Crystal & Space group & Functional & Result \\
\hline
Mg$_{4}$Ag$_{3}$Zn & R$\bar{3}$m & r2SCAN meta-GGA & second-order elastic constant C$_{11}$ 128 GPa; second-order elastic constant C$_{12}$ 45.1 GPa; second-order elastic constant C$_{13}$ 28.2 GPa; second-order elastic constant C$_{33}$ 145 GPa; second-order elastic constant C$_{44}$ 26.9 GPa; second-order elastic constant C$_{14}$ -21.6 GPa \\
PdAu$_{2}$Zn & I4/mmm & r2SCAN meta-GGA & minimum Pd–Zn interatomic distance 2.70 Å; minimum Pd–Au interatomic distance 2.77 Å; NN Au–Au separation 2.84 Å \\
La$_{3}$YNi$_{4}$ & Pmm2 & r2SCAN meta-GGA & average QTAIM charge of La 1.12 e; average QTAIM charge of Y 1.49 e; average QTAIM charge of Ni -1.21 e \\
MgHfPd$_{4}$Zn$_{2}$ & P4/mmm & r2SCAN meta-GGA & reflectivity (450 nm) 40 %; reflectivity (550 nm) 43 %; reflectivity (633 nm) 53 %; reflectivity (650 nm) 55 % \\
LaBiCl$_{6}$ & C2/m & r2SCAN+rVV10 & ΔE$_{f}$ -1.95 eV per atom \\
Ta$_{3}$Fe$_{5}$B$_{2}$ & P4/mbm & r2SCAN meta-GGA & N_5d(E$_{F}$) of Ta in states/(eV·Ta atom) 0.19; N_3d(E$_{F}$) of Fe in states/(eV·Fe atom) 0.38; N_2p(E$_{F}$) of B in states/(eV·B atom) 0.082 \\
Sr$_{2}$Au$_{3}$Zn$_{4}$In & P$\bar{4}$m2 & r2SCAN meta-GGA & minimum Au–Zn interatomic distance 2.58 Å; minimum Zn–In interatomic distance 2.70 Å; minimum Sr–Zn interatomic distance 3.36 Å \\
La2CuInS5 & Pnma & r2SCAN meta-GGA & electron effective mass along b 0.39 m_e; effective mass of electrons along the crystallographic a axis 0.83 m_e; electron m* (∥ c) 2.2 m_e \\
Ba$_{3}$Sr$_{3}$As$_{4}$P$_{2}$ & P$\bar{6}$2m & r2SCAN+rVV10 & second-order elastic constant C$_{11}$ 68.3 GPa; second-order elastic constant C$_{12}$ 29.8 GPa; second-order elastic constant C$_{13}$ 28.0 GPa; second-order elastic constant C$_{33}$ 72.9 GPa; second-order elastic constant C$_{44}$ 28.1 GPa \\
Sr$_{2}$RhCu$_{3}$Sb$_{4}$ & P$\bar{4}$m2 & r2SCAN meta-GGA & wavelength of the reflectance dip 530 nm; R$_{min}$ at the reflectivity dip 38 % \\
Mo$_{5}$Rh$_{4}$Pd & P4/mmm & r2SCAN meta-GGA & ΔE$_{f}$ -0.14 eV per atom \\
TlZn(SO$_{4}$)Cl & P2$_{1}$/c & r2SCAN shifted to the HSE06 gap & refractive index along the b axis at 589 nm 1.77; RI at 589 nm (close to the ab-plane normal) 1.78; n (λ = 589 nm, E at 9° to a) 1.81 \\
MgTiAu6 & C2/m & r2SCAN meta-GGA & N_3d(E$_{F}$) of Ti in states/(eV·Ti atom) 1.51; N_5d(E$_{F}$) of Au in states/(eV·Au atom) 0.081 \\
La3Ni4Si2 & C2/m & r2SCAN meta-GGA & average QTAIM charge of La 1.36 e; average QTAIM charge of Ni -0.80 e; average QTAIM charge of Si -0.45 e \\
La$_{2}$RuPt$_{3}$Si$_{4}$ & P$\bar{4}$m2 & r2SCAN meta-GGA & N(E$_{F}$) 0.32 per eV per atom \\
Zr$_{2}$Ru$_{5}$B$_{2}$P & P4/mbm & r2SCAN meta-GGA & absorptive part ε$_{2}$ of the interband dielectric function averaged from 800 to 2500 nm 14 \\